{"compound": "InMgSr₃", "space_group": "C2/c", "system": "tin incorporated on the indium sublattice (SnIn), substitution level 1/6", "method": "rMS-RPBEl", "substitution energy E_sub [eV]": -0.5}
{"compound": "Mo₃S₂Se₆Ti", "space_group": "Cm", "system": "nitrogen incorporated on the sulfur sublattice (NS) (next to 3 Mo), substitution level 1/4", "method": "PET-OMAD-S (machine-learned potential)", "remark": "doubtful: it includes the strain energy of another functional's geometry", "substitution energy E_sub [eV]": 1.6}
{"compound": "CaNb₂Ru₃", "space_group": "P4/mmm", "system": "gold incorporated on the ruthenium sublattice (AuRu) (14-fold site), substitution level 1/12", "method": "PBEsol", "substitution energy E_sub [eV]": 1.0}
{"compound": "ZnWO₄ (zinc tungstate)", "space_group": "P2/c", "system": "calcium incorporated on the zinc sublattice (CaZn), substitution level 1/4", "method": "HSE06", "substitution energy E_sub [eV]": -3.7}
{"compound": "Nb2Cr3Co", "space_group": "R-3m", "system": "Ni substituting for Co, 1 in 4", "method": "r²SCAN+rVV10", "remark": "doubtful: a missing or small moment may come from starting with too little spin, or none", "substitution energy E_sub [eV]": -0.3}
{"compound": "Cu₂MgS₂Se₂Si", "space_group": "Fmm2", "system": "gallium incorporated on the silicon sublattice (GaSi), substitution level 1/4", "method": "LDA", "remark": "doubtful: it includes the strain energy of another functional's geometry", "substitution energy E_sub [eV]": 0.1}
{"compound": "Br₂Hg₅O₄", "space_group": "Ibam", "system": "aluminum incorporated on the mercury sublattice (AlHg) (site 1 of 3), substitution level 1/20", "method": "HSE06", "substitution energy E_sub [eV]": -5.5}
{"compound": "C₄MoTa₄V", "space_group": "P1̄", "system": "tungsten incorporated on the tantalum sublattice (W_Ta) (site 2 of 2), substitution level 1/12", "method": "N12", "remark": "doubtful: it includes the strain energy of another functional's geometry", "substitution energy E_sub [eV]": 0.9}
{"compound": "FeSi-type ruthenium monosilicide", "space_group": "P2₁3", "system": "vanadium incorporated on the ruthenium sublattice, substitution level 1/16", "method": "r²SCAN+rVV10", "substitution energy E_sub [eV]": 0.3}
{"compound": "Ca₂SnO₄ (calcium orthostannate)", "space_group": "Pbam", "system": "gold incorporated on the tin sublattice (AuSn), substitution level 1/4", "method": "WC", "remark": "doubtful: it includes the strain energy of another functional's geometry", "substitution energy E_sub [eV]": 5.4}
{"compound": "Cd8SeTe7", "space_group": "P3m1", "system": "P substituting for Te (site 1 of 7), 1 in 21", "method": "r²SCAN", "substitution energy E_sub [eV]": 1.8}
{"compound": "SrRuTeO6", "space_group": "P312", "system": "F substituting for O, 1 in 18", "method": "SevenNet-0 (machine-learned potential)", "substitution energy E_sub [eV]": -0.9}
{"compound": "Ga6AsSb5", "space_group": "C2", "system": "Si substituting for Ga (next to 4 Sb), 1 in 24", "method": "HSE06", "remark": "doubtful", "substitution energy E_sub [eV]": 1.5}
{"compound": "CaMgLaAg", "space_group": "P4mm", "system": "Li substituting for Mg, 1 in 8", "method": "PBEsol", "substitution energy E_sub [eV]": 0.3}
{"compound": "O₈P₂SrV", "space_group": "C2/m", "system": "selenium incorporated on the oxygen sublattice (Se_O) (site 2 of 3), substitution level 1/24", "method": "r²SCAN", "substitution energy E_sub [eV]": 3.7}
{"compound": "NiTi", "space_group": "Pnma", "system": "niobium incorporated on the titanium sublattice (NbTi), substitution level 1/16", "method": "PET-OMat-S (machine-learned potential)", "substitution energy E_sub [eV]": 0.6}
{"compound": "Cu2HgSnSTe3", "space_group": "Cm", "system": "Cd substituting for Hg, 1 in 4", "method": "HSE06", "substitution energy E_sub [eV]": -0.7}
{"compound": "SeTeZn₂", "space_group": "P3m1", "system": "antimony incorporated on the tellurium sublattice (SbTe) (site 3 of 4), substitution level 1/12", "method": "PBEsol", "substitution energy E_sub [eV]": 1.3}
{"compound": "CdIn₄SSb₄", "space_group": "Cm", "system": "germanium incorporated on the antimony sublattice (GeSb) (site 4 of 4), substitution level 1/12", "method": "TM", "remark": "doubtful: it includes the strain energy of another functional's geometry", "substitution energy E_sub [eV]": 0.9}
{"compound": "Ba₅F₂N₄Ta", "space_group": "Cm", "system": "phosphorus incorporated on the nitrogen sublattice (PN) (4-fold site), substitution level 1/12", "method": "vdW-DF2", "remark": "doubtful: it includes the strain energy of another functional's geometry", "substitution energy E_sub [eV]": 0.5}
{"compound": "AuPd₂Se₃", "space_group": "P3̄m1", "system": "copper incorporated on the gold sublattice (CuAu), substitution level 1/6", "method": "HSE06", "substitution energy E_sub [eV]": -0.1}
{"compound": "Mg₃Pb₅S₈", "space_group": "Amm2", "system": "gallium incorporated on the magnesium sublattice (GaMg) (site 1 of 2), substitution level 1/6", "method": "LAK", "remark": "doubtful: it includes the strain energy of another functional's geometry", "substitution energy E_sub [eV]": 2.6}
{"compound": "orthorhombic zinc silicon nitride", "space_group": "Pna2₁", "system": "niobium incorporated on the silicon sublattice (NbSi), substitution level 1/8", "method": "r²SCAN", "substitution energy E_sub [eV]": 2.8}
{"compound": "S₂SeY₃", "space_group": "P3̄m1", "system": "hafnium incorporated on the yttrium sublattice (HfY) (next to 6 S), substitution level 1/12", "method": "OFR2", "remark": "doubtful: it includes the strain energy of another functional's geometry", "substitution energy E_sub [eV]": 2.1}